Calculated properties

Q: What does PBEsol at r²SCAN's lattice give for O in an interstitial position neighboring a substitutional Au atom in diamond cubic Si (Fd-3m) (charge +1, Cs symmetry, local vibrational mode: the 2nd highest of 2, mostly of atoms other than the defect's O)?
A: The harmonic vibrational frequency (64-site supercell, single k-point) is 576 cm^-1.

Task: estimate the HSE06 at r²SCAN's lattice result for C substituting for O neighboring B substituting for Si in low quartz (SiO2) (charge +1, C1 symmetry, local vibrational mode: the 3rd highest of 4) (remark: its lab check passed, but had no case like this).
Answer: ν_harm 1334 cm^-1

Q: What does r2SCAN give for Ge substituting for Si neighboring C substituting for Si in β-Si3N4 (charge -2, C1 symmetry, local vibrational mode: the 2nd highest of 2 found about its light atoms, mostly of atoms other than the defect's C, in a phonon gap) (remark: its lab check passed, but had no case like this; further local modes may be missing; may lie within the host's longitudinal optical band)?
A: The ν_harm is 754 cm^-1.

Q: What does PBEsol give for the band of the Al-O stretch of OH bonded to two Al (mixed with the bend of OH bonded to two Al; motion of the slab's own bonds; 5 modes per cell) at the reacting site before the step O-H* + O-HfCl3* → (O)2HfCl2* + HCl (earlier: HfCl4 binds at O-H and loses Cl as HCl) on hydroxylated α-Al2O3(0001) slab bearing 15.3 bridging OH per square nanometer of surface (simulation cell of 1.4 nm²) (remark: such values missed their lab check in r2SCAN+rVV10; less sure, as it couples to atoms that were held)?
A: The intensity-weighted band centre (harmonic) is 679 cm^-1.

Task: estimate the r²SCAN+rVV10 result for a gain peak (mostly the umbrella of CH3 bonded to N; the lower in wavenumber of 2 such) in the infrared difference spectrum (after less before, reacting groups only, field normal to the surface, 20 cm-1 line width) of the step Ge-H* + SiMe3(NMe2) → Ge-NMe2* + SiHMe3 on dimerized Ge(100) slab (2×1 reconstruction, one terminal H per dimer atom) (simulation cell of 1.3 nm²) (remark: the product may have lower forms).
Answer: ν̃_harm 1419 cm^-1

Task: estimate the RPBE at r²SCAN's lattice result for a C-on-Si antisite defect neighboring B substituting for Si in 4H-SiC (4H polytype, charge +1, C1 symmetry, local vibrational mode: the highest of 5 found about its light atoms, mainly a stretch of C-C) (remark: the structure may be metastable in r2SCAN; the structure changed as it relaxed; further local modes may be missing).
Answer: ν_harm 1005 cm^-1

Task: estimate the r2SCAN result for N in an interstitial position neighboring H in an interstitial position in monoclinic HfO2 (P21/c) (charge +2, C1 symmetry, local vibrational mode: the 2nd highest of 4, a bend or wag of H across its bond to N) (remark: the structure may be metastable in r2SCAN).
Answer: ν_harm 1395 cm^-1 and harmonic LVM frequency with one ¹⁶O located 1.43 Å from the defect N replaced by ¹⁸O 1392 cm^-1